First-principles data

formula	system	method	remark	result
alpha-quartz SiO2	carbon-for-oxygen substitution next to a zirconium-for-silicon substitution, C1-symmetric defect with net charge +2	PBEsol at r2SCAN's lattice	-	C-O bond distance at the defect site 1.269 Å
bare Ru(0001) slab	(benzene)(1,3-cyclohexadiene)ruthenium adsorbed on a full inhibitor layer of acetic acid (bound by AcOH → C2H3O2* + ½ H2; 7.6 per nm²), 1.57 nm² slab cell, gas phase at 10 Pa	transition-state theory on optB88-vdW//r2SCAN+rVV10	not checked against measurements; with estimated vibrations	log10 θ_eq of the intact molecule at 250 °C, neglecting reactions -9.8
monoclinic Ga2O3	carbon-for-oxygen substitution, +1 charge state, spin-1/2, at the O site with 3 Ga neighbors at an average distance of 1.87 Å, near-Cs symmetry	DD-PBE0 on HSE06 geometries	this charge is never the stable one	spin population summed over all C atoms 0.61 electrons; spin population summed over all Ga atoms 0.12 electrons; spin population summed over all O atoms 0.27 electrons
Zn interstitial in hydrogenated amorphous silicon carbonitride (a-SiCN:H, 21 at.% H)	charge state 0, averaged over cells	r2SCAN+rVV10 on r2SCAN geometries	not checked against measurements; the glass is a bond-switching model; the guest binds to a flaw of the glass in some cells; may be too low, as a lower state was found; an electronic state is unsure; a lower path may be missing	E_m for migration 10 Å away from the lowest-energy site 3.14 eV
N substituting for one Ir atom at a depth of 2.3 Å in Al/Ir-terminated IrAl(110)	N displaced from the lattice site after relaxation	r2SCAN+rVV10 on rescaled rev-vdW-DF2 geometries	the same calculation in rev-vdW-DF2 missed its lab check on pure metals	ΔE for host + NH3(g) → host with N in place of one Ir + 3/2 H2(g) + Ir(s) 3.73 eV; energy change on moving the impurity to this site from an equivalent site 4.4 Å below the surface -0.42 eV
bare W(110)	bis(acetylacetonato)dioxomolybdenum adsorbed, 1.48 nm² cell	r2SCAN+rVV10	the adsorbed molecule has a nearly broken bond	d(O_ads–W_surf), shortest 2.01 Å; d(C_ads–W_surf), shortest 2.33 Å; d(Mo_ads–W_surf), shortest 3.12 Å; max. Δd/d_0 of the molecule's Mo-O bonds on adsorption 24 %; q_Bader of the adsorbed molecule -2.50 e
the reaction AlH(CH3)Cl* → Al(CH3)Cl* + H* on Al-terminated RuAl(100)	-	harmonic transition-state theory on optB88-vdW//rev-vdW-DF2	the same calculation in rev-vdW-DF2 missed its lab check on barriers	log10(k_1/s⁻¹), forward step, T = 200 °C 3.7; log10(k_1/s⁻¹), forward step, T = 300 °C 5.5; log10(k_1/s⁻¹), forward step, T = 400 °C 6.7; log10 of the reverse rate coefficient in s⁻¹ per surface site at 300 °C, for unit coverages of the reacting species 11.2; base-10 logarithm of the reactive sticking coefficient at 300 °C 0.0
gas-phase dissociative ionization e⁻ + Zn(dmae) → Zn + dmae⁺ (rearranged) + 2 e⁻	dmae: 2-dimethylaminoethoxo	PBE0-D3(BJ)//ωB97X-D3(BJ)	not checked against measurements	E_th (thermochemical, 0 K) 6.59 eV
the Σ3 (44-5)/(-2-27)[1-10] asymmetric tilt grain boundary in CsCl-type RhAl	-	r2SCAN + Landauer transport	this method missed its lab check on pure metals' clean boundaries; may not be converged	Sharvin-corrected specific resistance 4.25 fΩ m²; mean reflection coefficient for electrons arriving from the (44-5) grain 63.7 %; mean reflection coefficient for electrons arriving from the (-2-27) grain 65.8 %; ballistic Landauer conductance per unit area 0.1525 ×10¹⁵ S/m²
bare Co(0001)	reaction Ru(EtCp)2 → Ru(EtCp)* + EtCp* (Ru(EtCp)2 = bis(ethylcyclopentadienyl)ruthenium) at a full inhibitor layer of butanethiol (bound by BuSH → C4H9S* + ½ H2; 6.1 per nm²), less one molecule per cell,, 1.47 nm² cell	r2SCAN+rVV10	not checked against measurements; a structure isn't fully relaxed; a surface atom is drawn up, over an unknown barrier; an inhibitor lifts off the surface, over an unknown barrier; from a constrained structure, not a true saddle; includes a rearrangement of the surface; the inhibitors move aside, over an unknown barrier	transition-state energy referenced to the reactants at infinite separation 4.39 eV; E_a from the adsorbed state 4.97 eV; transition-state energy difference between the inhibited and uninhibited surfaces (inhibited − uninhibited, each at its best site) 5.00 eV
gas-phase dissociative electron attachment e⁻ + SiMe3(NHSiMe3) → SiMe3 + NHSiMe3⁻	-	B2GP-PLYP-D3(BJ)//ωB97X-D3(BJ)	not checked against measurements	E_th (thermochemical, 0 K) 3.18 eV
cubic BN	arsenic-for-boron substitution, defect charge +1, spin moment 1 μ_B, 1×10²⁰ defects per cm³, phonon-electron scattering not included	r2SCAN + T-matrix and Boltzmann transport	this method missed its lab check on dopants that give free carriers; the defect's scattering is probably a little low; leaves out scattering by the defect's spin or reorientation	κ_ph at T = 200 K 462 W/mK; κ_ph at T = 400 K 268 W/mK; κ_ph at T = 600 K 231 W/mK
H-covered Si(001)-2×1, with one C atom just under the site	reaction GeH4(g) + H* → GeH3* + H2(g) (exchange with a surface group; the molecule's Ge atom gives one of its own H atoms to the leaving group, and takes the surface's) at a surface Si atom, 2.36 nm² surface cell	ωB97M-V//r2SCAN+rVV10 with a CCSD(T) cluster correction	not checked against measurements	adsorption energy before reaction (negative if bound) -0.27 eV; E(separated products) − E(separated reactants) -0.26 eV; E_rxn with the gaseous product still adsorbed, relative to the separated reactants -0.32 eV; product desorption energy 0.06 eV
dipolar dissociation (DD) channel e⁻ + WF6 → F⁻ + [WF5]⁺ + e⁻ (gas phase)	-	CCSD(T)//ωB97X-D3(BJ)	not checked against measurements; some of this molecule's thresholds have a large triples correction	E_th (thermochemical, 0 K) 10.78 eV
isolated slab with 6 metal-atom layers built from bulk non-polar Pbcn HfO2 in the (100) orientation	indexing cell 4.9 Å × 5.7 Å × 5.2 Å, HF uptake of 1 per 30 Å² per side	one-shot HSE06 on r2SCAN+rVV10 orbitals and geometries	not checked against measurements; sensitive to the arrangement of H; the k-mesh can miss a band edge	bulk-referenced electron affinity (average of the two surfaces) 2.52 eV
C-type Y2O3	palladium-for-yttrium substitution, Wyckoff site 8a, coordination number 6 with O ligands, mean distance 2.28 Å, optimal growth conditions for this dopant, elemental-referenced chemical potentials -0.11 eV (Pd) and -8.04 eV (Y)	r2SCAN with HSE06 band edges	not checked against measurements	defect formation energy ΔH_D,q (q = +3, E_F = E_V) -0.53 eV; defect formation energy ΔH_D,q (q = +1, E_F = E_V) -0.83 eV; defect formation energy ΔH_D,q (q = 0, E_F = E_V) 1.57 eV; defect formation energy ΔH_D,q (q = -1, E_F = E_V) 4.26 eV; defect formation energy ΔH_D,q (q = -2, E_F = E_V) 8.25 eV; defect formation energy ΔH_D,q (q = -3, E_F = E_V) 12.33 eV
single Fe atom on suspended 1H-MoS2 monolayer with a 21.8° 5-7 tilt grain boundary having S-S bonds	-	r2SCAN+rVV10	not checked against measurements; leaving the opening costs more	through-plane migration barrier across the sheet from the deepest site 1.02 eV
antipolar orthorhombic (Pbca) Hf0.5Zr0.5O2 with La on 6.25% of the cation sites and compensating vacancies on 1.56% of the O sites	clamped to the polar phase's (111) plane at +3% biaxial strain, in its own lowest orientation, one quasi-random Hf15Zr15La2O63 cell	r2SCAN+rVV10	-	ECN of La 7.3; mean La bond length 2.449 Å; ECN of Hf 6.6; mean Hf bond length 2.145 Å; ECN of Zr 6.5; mean Zr bond length 2.156 Å
gaseous SnF3Br	name: bromotrifluorotin	ωB97X-D3(BJ)	-	q_Hirshfeld(Sn) 0.82 e; per-atom F Hirshfeld charge -0.26 e; q_Hirshfeld(Br) -0.04 e
isolated neutral Ti–Pb diatomic system	spin treatment: unrestricted, state: lowest found	scalar-relativistic CCSD(T)	less sure, as one determinant describes the pair poorly; unlike r2SCAN's	net unpaired electron count at an internuclear distance of 1.6 Å 0.00
the reaction Al(CH3CH(CH2)CH3)3* → Al(CH3CH(CH2)CH3)2* + CH3CH(CH2)CH3* on Al-terminated θ-CuAl2(001) precovered with 15.9 Al per nm²	1.83 nm² cell	RPBE//rev-vdW-DF2	the surface itself rearranges; no saddle was found on the path; the top lies below the separated reactants or products	E_a,app along the proposed path (gas-phase reactant as reference) 0.26 eV
aqueous cleavage of the Si-O bond of Si(C2H5)(OH)2-OSiH3 (a cluster model of a low-k film or a silane's monolayer) by water (helped by H3PO4)	3 additional explicit water molecules, 1 M etchant, associative mechanism	PBE0-D3(BJ)/SMD//B3LYP-D4	this method missed its lab check	ΔG‡ at 25 °C (maximum rise in G from the reactants or any prior minimum) 95.1 kJ mol⁻¹; log10 of the pseudo-first-order Eyring rate constant per bond in s⁻¹ at 25 °C and 1 mol/L etchant -3.9
antiparallel bilayer of CdI2-type ZnCl2 on H-MoTe2 in AbA AcB stacking	stacking notation starts at the bottom, capitals mark anions, common in-plane lattice imposed on the layers	HSE06-D3(BJ) on r2SCAN+rVV10 geometries	not checked against measurements; sensitive to the layer spacing, which this method didn't relax	ΔE relative to AbA BaC stacking 82.74 meV per unit cell
parallel bilayer of PtS2 on H-MoTe2 in AbA CaB stacking	stacking notation starts at the bottom, capitals mark anions, common in-plane lattice imposed on the layers	rev-vdW-DF2	not checked against measurements; sensitive to the choice of valence shells	total energy minus that of the AbA BcA-stacked structure 23.51 meV per unit cell; vdW gap d_vdW (atomic plane to atomic plane) 3.149 Å